Formula & Case & Functional & Remark & Vacuum level step across the film (positive-polarization side minus negative-polarization side) [eV] \\
\hline
slab model of the orthorhombic Pca21 Hf$_{0.5}$Zr$_{0.5}$O$_2$ (111) surface (free-standing, 5 cation layers) & polar axis c, Hf and Zr in alternate planes, at +3% biaxial strain, with 1 × (OH⁻ added on the positive face and H⁺ added on the negative face) per 48 Å² cell & r²SCAN on r²SCAN+rVV10 geometries & not checked against measurements; sensitive to the arrangement of H & 0.94 \\